MoOCl3 (P21/c): theory against experiment

Density: calculated: r2SCAN+U+rVV10 3.17 g/cm³; r2SCAN+rVV10 3.19 g/cm³ | lab: 3.151 g/cm³ (monoclinic, single crystal, X-ray density, X-ray diffraction)